Computed values

According to transition-state theory on r2SCAN+rVV10 (no better than guessing on published processes), the initial uptake of bis(ethylcyclopentadienyl)ruthenium after the inhibitor 3-hexyne (100 Pa; a layer with a one-molecule gap in each cell wherever it stays) on bare Mo(110) versus methylated amorphous SiO2 (a model of SiOCH), with 2.8 Si-CH3 and 1.4 OH per nm² (precursor at 10 Pa) (remark: this method missed its lab check on sticking probabilities; first steps on ideal surfaces, not a film's selectivity; one patch of a glass that a learned potential made; the slab may have a lower form; this approach missed its lab check on selectivity; uptake on Mo(110) is rough; uptake on SiOCH may be too high) has a log10 of the uptake rate on Mo(110) over that on SiOCH (250 °C) of 15.5 and a log10 of the uptake rate on Mo(110) over that on SiOCH (350 °C) of 12.2.